Task: estimate the DFT (PBE) result for BaTe2S (P-421m) (remark: doubtful: the cell and its end members may not have kept one structure).
Answer: BaTe$_{3}$–BaS$_{3}$ mixing energy (P$\bar{4}$21m endmembers as reference) 136.0 meV per atom